Simulation summary

AFQMC gives BaSr2Sb2 [P-3m1] an atomisation energy per atom of 3.341 eV per atom. AFQMC gives CsH2P [No. 8] an atomisation energy per atom of 2.628 eV per atom.